Computed values

When zirconium titanium palladium nitride (Zr₂TiPdN) (P4/mmm, No. 123) is calculated with r²SCAN, the calculated energy gap is 0.00 eV. When BaSrAu2Ga2 (P-3m1) is calculated with r²SCAN, the calculated energy gap is 0.00 eV. When manganese fluoride (Mn₂F₅) (C2/c, No. 15) is calculated with HSE, the calculated energy gap is 0.00 eV. We ran HSE on magnesium zinc oxide (Mg₃ZnO₄) (Cm, No. 8) and found that its calculated energy gap is 4.32 eV. When CsScP₂SeS₆ (C2, No. 5) is calculated with r2SCAN+rVV10, the calculated energy gap is 2.20 eV. When Mn4Se3S2 (C2/m) is calculated with HSE, the calculated energy gap is 0.00 eV. When BaAu₂GeTe₄ (I222, No. 23) is calculated with HSE, the calculated energy gap is 0.06 eV. When β-CdC₂O₄ is calculated with HSE, the calculated energy gap is 5.13 eV. When C₁₆H₁₄IN₅ (P2₁, No. 4) is calculated with HSE, the calculated energy gap is 4.63 eV. When CsRb2AuO2 (Pnma) is calculated with r2SCAN+rVV10, the calculated energy gap is 2.27 eV. We ran r²SCAN on Y₃MgIn₂ intermetallic (P4/mmm, No. 123) and found that its calculated energy gap is 0.00 eV. When CaBiGaO5 (C2/c) is calculated with HSE, the calculated energy gap is 2.69 eV.